First-principles data

Task: estimate the r2SCAN result for substitutional B on the Ge site at the 90° Shockley partial dislocation in Ge (Fd-3m) (Burgers vector 1/6⟨112⟩, line along ⟨110⟩, glide plane (111), core structure: glide set, with the single-period reconstruction, one defect per 16.1 Å of line).
Answer: distance from B to its nearest atom (in the bulk, charge -1) 2.15 Å and Löwdin charge of B (in the bulk, charge -1) -0.58 e